Simulation summary

With revPBE, we obtain for a freestanding sheet of Y$_4$C$_4$I$_3$Br (remark: doubtful) a N(E) within ~0.4 eV of E$_F$ of 0.239 states/eV per atom.
With GGA-PBEsol, we obtain for a neutral missing hafnium atom in TiHfN (Pmn2$_1$) (cell size N$_{atoms}$ = 24) a N(E) within ~0.4 eV of E$_F$ of 0.616 states/eV per atom.
With GGA-PBEsol, we obtain for zirconium incorporated on the lanthanum sublattice (8-fold site) in La$_5$Sb$_3$ (P6$_3$/mcm) (1 in every 20 substituted) a N(E) within ~0.4 eV of E$_F$ of 0.911 states/eV per atom.
With GGA-PBEsol, we obtain for a neutral missing tin atom in SnCuMg (F$\bar{4}$3m) (cell size N$_{atoms}$ = 24) (remark: doubtful) a N(E) within ~0.4 eV of E$_F$ of 0.372 states/eV per atom.
With LDA, we obtain for W$_3$TaS$_8$ (Pmm2) a N(E) within ~0.4 eV of E$_F$ of 0.260 states/eV per atom.
With optB88-vdW, we obtain for a neutral missing titanium atom (site 3 of 3) in Ti$_5$CP$_4$ (C2/m) (cell size N$_{atoms}$ = 30) a N(E) within ~0.4 eV of E$_F$ of 0.474 states/eV per atom.
Calculations on a neutral silicon antisite on the carbon site in Si$_2$CGe (P3m1) (biaxial ε$_∥$ = +2%, (0001) plane in the ordered lattice's basis, cell size 36 atoms) with GGA-PBEsol yield a N(E) within ~0.4 eV of E$_F$ of 0.129 states/eV per atom.
With LDA, we obtain for Al substituting for Cd in Mg2SnCdSe4 (P4/mmm) (1 in 4) a N(E) within ~0.4 eV of E$_F$ of 0.102 states/eV per atom.
With rev-vdW-DF2, we obtain for a neutral missing selenium atom in 1T-platinum diselenide (cell size N$_{atoms}$ = 27) a N(E) within ~0.4 eV of E$_F$ of 0.319 states/eV per atom.
With GGA-PBEsol, we obtain for LaThW2B8 (Amm2) a N(E) within ~0.4 eV of E$_F$ of 0.237 states/eV per atom and a mixing energy relative to ThWB$_4$ and LaWB$_4$ in the Cmmm structure of -3.308 meV per atom.
Calculations on Al substituting for Co (site 2 of 3) in FeCo5 (P-6m2) (20% Al) with GGA-PBEsol yield a N(E) within ~0.4 eV of E$_F$ of 1.039 states/eV per atom, a spin polarization near the Fermi level of -33.66 %, a total magnetization of the cell of 7.66 μB and a largest atomic spin magnetic moment of 2.332 μB.
With GGA-PBEsol, we obtain for a neutral Sn-on-Cd antisite in In2CdSnO4 (Pmm2) (32-atom cell) a N(E) within ~0.4 eV of E$_F$ of 0.208 states/eV per atom.
Calculations on Al$_3$Pt$_2$Nb (Pmc2$_1$) with SCAN yield a N(E) within ~0.4 eV of E$_F$ of 0.427 states/eV per atom.
With rSCAN, we obtain for MoNbS$_4$ (Pmma) (remark: doubtful) a N(E) within ~0.4 eV of E$_F$ of 0.430 states/eV per atom.
Calculations on Br substituting for Se (site 4 of 4) in Pt3S2Se4 (P3m1) (6.25% Br) with PBE+D3(BJ) yield a N(E) within ~0.4 eV of E$_F$ of 0.264 states/eV per atom.
Calculations on Ga substituting for Li (next to 8 Li) in Li3Au (Fm-3m) (1 in 24) with GGA-PBEsol yield a N(E) within ~0.4 eV of E$_F$ of 0.331 states/eV per atom.
Calculations on VNbTiHfO$_8$ (Cm) with PBE+rVV10L yield a N(E) within ~0.4 eV of E$_F$ of 0.309 states/eV per atom, a spin polarization near the Fermi level of 80.56 % and a largest atomic spin magnetic moment of 1.670 μB.
With r²SCAN, we obtain for ZrHf$_6$C$_4$N$_3$ (R3m) a N(E) within ~0.4 eV of E$_F$ of 0.190 states/eV per atom.
Calculations on SnSi$_4$C$_3$Ge$_2$ (P3m1) with r2SCAN+D3(BJ) yield a N(E) within ~0.4 eV of E$_F$ of 0.110 states/eV per atom.
With GGA-PBEsol, we obtain for germanium incorporated on the silicon sublattice (site 4 of 4) in TiZrSi$_4$ (Amm2) (1 in every 20 substituted) a N(E) within ~0.4 eV of E$_F$ of 0.290 states/eV per atom.
With PBE+D3(BJ), we obtain for a neutral missing selenium atom (next to 3 Mo) in MoTaS$_2$Se$_2$ (P3m1) (cell size N$_{atoms}$ = 24) (remark: doubtful: the average over energy may be far from the value at the Fermi level itself, and can even change the other way) a N(E) within ~0.4 eV of E$_F$ of 0.488 states/eV per atom.
Calculations on FeSb3 (Im-3) with r²SCAN yield a N(E) within ~0.4 eV of E$_F$ of 0.469 states/eV per atom, a spin polarization near the Fermi level of -81.78 % and a largest atomic spin magnetic moment of 1.185 μB.
With vdW-DF-cx, we obtain for Mn substituting for Ti (8-fold site) in HfTi2NiSi4 (Pm) (12.5% Mn) a N(E) within ~0.4 eV of E$_F$ of 0.562 states/eV per atom, a spin polarization near the Fermi level of 0.02 %, a total magnetization of the cell of 1.66 μB and a largest atomic spin magnetic moment of 2.038 μB.
Calculations on a neutral missing tungsten atom (next to 12 Al) in Al$_5$NiW$_2$ (P4/mmm) (cell size N$_{atoms}$ = 32) with GGA-PBEsol (remark: doubtful) yield a N(E) within ~0.4 eV of E$_F$ of 0.401 states/eV per atom and a total magnetization of the cell of 0.005 μB.